| compound | symmetry | theory | formation energy [eV per atom] |
|---|---|---|---|
| Ca₃NF₃ | No. 221 | r²SCAN | -3.08 |
| CePt₄Al₄ | No. 129 | r²SCAN | -1.13 |